DFT results

| crystal | functional | remark | adatom adsorption energy E_ads (gas-phase atom as zero, negative if bound) [eV] |
|---|---|---|---|
| N monomer on Rh(111) | RPBE | not checked against measurements | -5.176 |
| a single O adatom on bare ZrN(100) | RPBE | not checked against measurements; the program warned about an electronic state | -6.182 |
| Bi monomer on Zr(0001) | PBEsol | the same calculation in r2SCAN+rVV10 missed its lab check on metal adatoms | -4.401 |
| Fe (isolated adatom) on HfO2 (monoclinic, bare (-111) face) | HSE06+D3(BJ)//r2SCAN+rVV10 | the same calculation in r2SCAN+rVV10 missed its lab check on metal adatoms; the adatom is metastable, as it's lower once it enters or rearranges the surface; functionals disagree on its spin | -1.818 |
| Zn monomer on Mg(0001) | PBEsol | the same calculation in r2SCAN+rVV10 missed its lab check on metal adatoms | -0.630 |
| single W adatom on Cu(100) with Au in a quarter of its top layer | RPBE | the same calculation in r2SCAN+rVV10 missed its lab check on metal adatoms; a lower site may have been missed; the adatom is metastable, as it's lower once it enters or rearranges the surface; the adatom is partly embedded, or the surface buckles under it; functionals disagree on its spin; the added element's arrangement is assumed | -2.872 |
| a single N adatom on Ru(10-10) | r2SCAN+rVV10 | not checked against measurements; the slab's magnetism may be an artefact | -5.566 |
| Ti monomer on W(211) | r2SCAN+rVV10 | this method missed its lab check on metal adatoms; the program warned about an electronic state; the slab's magnetism may be an artefact | -5.598 |
| Sn monomer on Ta(110) | PBEsol | the same calculation in r2SCAN+rVV10 missed its lab check on metal adatoms | -4.409 |
| single Ga adatom on fully H-passivated 4H-SiC(0001), one H on every outermost Si atom | r2SCAN+rVV10 | this method missed its lab check on metal adatoms; may depend on the cell and k-mesh | -0.335 |
| a single B adatom on Au(111) | r2SCAN+rVV10 | not checked against measurements | -4.665 |
| Al self-adatom on Al(111) with 25 at.% Bi in the outermost layer | r2SCAN+rVV10 | this method missed its lab check on metal adatoms; the adatom is metastable, as it's lower once it enters or rearranges the surface; the added element's arrangement is assumed | -2.819 |
| Au/Ti(0001) (single adatom, 1.5% biaxial tensile strain) | RPBE | the same calculation in r2SCAN+rVV10 missed its lab check on metal adatoms | -3.641 |
| Si monomer on Ir(100) | PBEsol | not checked against measurements | -7.358 |
| Ti adatom on bare InP(110) | rev-vdW-DF2 | the same calculation in r2SCAN+rVV10 missed its lab check on metal adatoms; the adatom is metastable, as it's lower once it enters or rearranges the surface; it lies within the top layers, so is no ordinary adatom | -4.808 |
| individual antimony adatom on the surface of monolayer 1T-PtS2 | PBEsol | not checked against measurements; functionals disagree on its spin | -0.944 |